Crystal  Space group  Method  Result
Na10O3Br4  I4/mmm  r²SCAN  hole eff. mass (ab plane) 4.8 m_0
RbTaWO6  No. 74  r²SCAN  m_h* along b 1.3 m_0; hole mass parallel to the c-axis 2.8 m_0; hole effective mass along [100] 4.8 m_0
K2GaSb2  Pnma  r2SCAN+rVV10  hole effective mass along [100] 1.6 m_0; m_h* along b 8.9 m_0; hole mass parallel to the c-axis 9.3 m_0
RbBa2CrBr8  No. 10  r2SCAN+U+rVV10  hole effective mass m_h* at 2° from [100] 0.92 m_0; m* of holes at 2° from the normal to (001) 25 m_0